Er3Ni2Al2Si2 (space group Pm) by r2SCAN -> D_calc 7.60 g/cm³, decomposition energy ΔEd (compound minus competing phases) 160 meV per atom, density of states at the Fermi level 0.22 per eV per atom
rhombohedral As2Te3 by r2SCAN+rVV10 -> E_f 0.01 eV/atom [expt.: As2Te3 (monoclinic, C2/m): formation enthalpy = -37.7 kJ/mol (298.15 K)]
La2ZnSi3 (space group P6/mmm) by r2SCAN -> calculated E_gap 0.00 eV
LuInS2 (space group R-3m) by HSE06 -> calculated E_gap 1.21 eV